A pair of Mn atoms, each substituting for Cu, in Cu (space group Fm3̄m) (108 atoms in the defect-free supercell) was studied in PBEsol on rescaled r2SCAN geometries (remark: not checked against measurements; only an order of magnitude, with no vibrational entropy), where its log10 of the equilibrium pairing constant (the pairs' concentration over the product of the lone atoms', all per host atom, in dilute solution at 100 °C) equals 2.2 and its log10 of the equilibrium pairing constant (the pairs' concentration over the product of the lone atoms', all per host atom, in dilute solution at 400 °C) equals 1.8.